Computed values

Crystal	Symmetry	Theory	Result	observed
BeBr2	P42/nmc	rev-vdW-DF2	density 3.93 g/cc	BeBr2 (Ibam): density = 3.47 g/cm³ (printed as specific gravity)
SrZnF4	I41/a	r2SCAN	formation energy from the elements -3.40 eV per atom	-
BaNbO2N	Pmc21	at 0 K, r²SCAN	max. clamped EO coefficient r_ij 23.20 pm/V; maximum clamped electro-optic figure of merit n³r 330.5 pm/V; constant-strain n³r normalised by the permittivity along the field for the most favourable direction 14.80 pm/V	-
K2Ga2As2O7	Imm2	r²SCAN+rVV10	density 3.46 g/cc; formation energy ΔE_cp relative to the most competing phases 30 meV per atom; cohesive energy (E_coh) 4.46 eV per atom	-
SrOs2O6	C2/m	r2SCAN	formation energy from the elements -1.66 eV per atom	-
CsY3S4	R-3m	r2SCAN	net magnetic moment μ 0.00 μ_B/atom	-
LaNi	Cmcm	r2SCAN	net magnetic moment μ 0.00 μ_B/atom	-
CsNbSeBr4	C2	r2SCAN	cell volume per atom 35.7 Å3/atom	-
LaRu2P2	I4/mmm	PBEsol	αK_T (PBEsol, 300 K) 1.84 MPa/K	-
RbC2H	P4/nmm	the Bethe-Salpeter equation (on r²SCAN's bands)	S_1 exciton binding energy (BSE) 3.173 eV; energy offset ΔE of the lowest optically bright exciton from the lowest singlet state 908 meV; total oscillator strength of the lowest bright exciton 2.36 per nm³; polarization-maximized oscillator strength of the lowest bright excitonic transition 3.5 per nm³; exciton energy difference E(S_1) − E(T_1) 1099.8 meV	-
Th3CTe	Cmcm	r2SCAN	density 10.37 g/cc; formation energy ΔE_cp relative to the most competing phases 76 meV per atom; cohesive energy (E_coh) 6.26 eV per atom; DOS at the Fermi level 0.44 per eV per atom	-
La2GeI2	P-3m1	DD-r²SCANH with spin-orbit coupling	lowest direct band-to-band transition energy minus band gap in DD-r2SCANH 0.12 eV	-